Simulation summary

SCAN run on SrMgGe (100) (Pnma), slab thickness = 11.6 Å finished: work function φ = 4.20 eV
TPSS run on scheelite-type BaWO4 (I4_1/a), Ge_W defect, 1 out of 4 finished: net spin magnetic moment per cell = 2 Bohr magnetons, highest spin magnetic moment among all atomic sites = 0.505 Bohr magnetons
DFT-HSE06 run on RuRhCo (P3m1) (remark: doubtful: the cells may be in different spin or electronic states, so their differences needn't come from the stated change) finished: DOS within ~0.4 eV of E_F = 0.729 states/eV per atom, spin polarisation of the electronic states near the Fermi level = -10.09 %
PET-OMAD-S (machine-learned potential) run on CaZnPH (P6_3mc) finished: softest optical mode frequency at q = 0 (negative if unstable) = 90.59 1/cm
DFT-r2SCAN run on CrB-type TaB finished: DOS within ~0.2 eV of E_F = 0.210 states/eV per atom
vdW-DF3-opt2 run on CaNi2Ga2, (100) film, about 8 Å thick, with Sr for the outermost Ca finished: work function φ = 3.80 eV
DFT-r2SCAN run on SnGe6STe6 (Cm), neutral Va_Ge defect (site 3 of 6), 42-atom cell, chemical potentials of the pure elements (remark: doubtful) finished: formation energy = 0.47 eV
PET-OMat-S (machine-learned potential) run on Ta3Cr2Mn (Cmmm) finished: Voigt–Reuss–Hill shear modulus = 82.88 GPa, VRH Young's modulus = 221.0 GPa, largest normal-mode wavenumber at the simulation cell's Brillouin-zone center = 267.3 1/cm, mixing enthalpy with respect to Cmmm Cr5Mn and Cmmm Ta5Mn = -112.3 meV per atom, ν_H = 0.333, longitudinal acoustic velocity (polycrystalline average) = 5.005 km s⁻¹
DFT-r2SCAN run on La3PSe2 (C2/m), neutral Se vacancy (site 2 of 3), 36-atom cell, from the pure elements finished: formation energy = 5.05 eV
LAK run on Mg2ScCd (I4/mmm) finished: DOS within ~0.4 eV of E_F = 0.470 states/eV per atom
BLYP run on TiAg, (101)-oriented slab, about 14 Å thick, with gold in place of the outermost silver finished: DOS within ~0.2 eV of E_F = 0.745 states/eV per atom
HISS run on ScTi2Ga4 (I4/mmm) finished: DOS within ~0.2 eV of E_F = 0.430 states/eV per atom